formula, symmetry, functional, energy above the convex hull [meV atom⁻¹], cohesive energy of the solid [eV atom⁻¹], density [g/cm^3]
C10H10FN2O2V, No. 15, r²SCAN+rVV10, 210, 5.10, 1.73